DFT results

At the DFT (r2SCAN) level, BaMgTa$_{2}$O$_{6}$ (R3) (remark: the magnetic order is undecided) shows a magnetization M of 0.1 μB per atom.
At the DFT (PBEsol) level, Ti2CP (P63/mmc) shows a magnetization M of 0.0 μB per atom.